First-principles data

At the DFT (r2SCAN) level, YScSeS [R3m] shows a mean Bader basin volume (Y) of 15.1 Å³, a mean Bader basin volume (Sc) of 12.5 Å³, a mean Bader basin volume (Se) of 30.0 Å³ and a mean Bader basin volume (S) of 26.1 Å³.
According to DFT (r2SCAN), Er1 Mo2 O9 Sb1 [C2/c] has a mean Bader basin volume (Er) of 12.3 Å³, a mean Bader basin volume (Mo) of 10.9 Å³, a mean Bader basin volume (Sb) of 22.2 Å³ and a mean Bader basin volume (O) of 15.8 Å³.